formula & method & remark & log₁₀[k$_∞$(100 °C)/(cm³ molec⁻¹ s⁻¹)] & log₁₀[k$_∞$(200 °C)/(cm³ molec⁻¹ s⁻¹)] & log₁₀[k$_∞$(300 °C)/(cm³ molec⁻¹ s⁻¹)] & log₁₀[k$_∞$(400 °C)/(cm³ molec⁻¹ s⁻¹)] \\
\hline
gas-phase oxidative-addition pathway from RuH$_2$(PF$_3$)$_3$ + CH$_3$CH$_2$I to RuH$_2$(C$_2$H$_5$)I(PF$_3$)$_3$ & transition-state theory with Eckart tunneling on r2SCAN-D4//ωB97X-D3(BJ) & the same calculation in ωB97M-V missed its lab check on rates; may be far slower at low pressure; backside and radical paths weren't searched & -24.3 & -22.6 & -21.5 & -20.6 \\